r²SCAN predicts that an O atom (bonded to 2 In and 1 Ga; to 1 In and 1 Ga without the defect; 3.53 Å from the defect) at interstitial H (charge +1; as a hydroxyl; nearest metals Zn at 2.4 Å, In at 2.6 Å, In at 2.7 Å, Zn at 2.9 Å and Zn at 3.0 Å) in amorphous InGaZnO4 (cooled at 3 K/ps) (remark: such values missed their lab check; a learned potential made the glass) has a nuclear quadrupole coupling constant C_Q of ¹⁷O of -4.45 MHz and an electric-field-gradient (EFG) asymmetry η of 0.42.